Simulation summary

crystal & symmetry & system & method & remark & result \\
\hline
Li9BaZn3 & C2/m & - & r²SCAN & - & theoretical electronic band gap 0.00 eV \\
SrZnB2O5 & C2 & (001) surface & r²SCAN & - & ionization potential (IP) 4.61 eV \\
Cu2InAlS4 & I-4 & - & BSE on r2SCAN & - & linear dichroism in S K-edge XAS 0.02 Mb; Bethe-Salpeter exciton binding energy Eb of the first S 1s absorption peak 0.2 eV \\
Sr3ScCrO6 & R-3c & temperature: 300, mass of: Cr, mass: 192.0 & Boltzmann equation in r2SCAN+U, with Cr's mass set to 192 & - & average phonon linewidth-to-frequency ratio at 300 K from the r2SCAN+U Boltzmann transport equation with the mass of one element modified 1.62 %; off-diagonal fraction of the phonon thermal conductivity at 300 K in an r2SCAN+U BTE calculation with the mass of one atomic species changed 6.44 %; τ_4ph⁻¹/τ_tot⁻¹ of heat-carrying modes (300 K, BTE, r²SCAN+U, modified mass for one element) 4.2 %; mean free path above which phonons carry half of the heat at 300 K (Boltzmann transport equation, r²SCAN+U, altered mass for one element) 32.0 nm \\
ZnNi2O4 & I41/amd & - & Meep, on r2SCAN & - & wire-grid PER at 248 nm 24.6 dB; wire-grid polarizer transmittance at 248 nm 45 % \\
Na3Ga3Te2O12 & Ia-3d & - & an independent-particle absorption spectrum (r2SCAN, shifted to HSE06's gap) & 0.57 eV above the gap & absorption onset (α = 1 μm⁻¹) 4.57 eV \\
Ag2BeSnS4 & I-4 & carriers: electrons & full matrix elements in PBEsol, on HSE06's bands & - & full-matrix-element electron mobility 380 cm²/Vs \\
Ta4GeB & P4/mcc & (100)-oriented surface & r²SCAN & - & work function 4.51 eV \\